Simulation summary

Calculations on NbPtS4 (space group No. 10) with GFN1-xTB (tight binding) (remark: doubtful: it relaxed to a cell whose proportions differ from the given one's by over 8%; without LO-TO splitting) yield a highest Γ-point phonon frequency of 389 cm⁻¹.

Calculations on MnFe2Co4Pd2 (space group No. 156) with DFT (r2SCAN) yield a magnetic moment of 1.87 μ_B/atom.

With HSE06+D3(BJ), we obtain for Sc2OS2 (space group P4/nmm) a C44 of 5.37 GPa and a Voigt-Reuss-Hill Poisson ratio ν_VRH of 0.368.

Calculations on YIrGe2 (space group No. 63) with DFT (LDA) yield a N(E) within ~0.2 eV of EF of 0.421 states/eV per atom.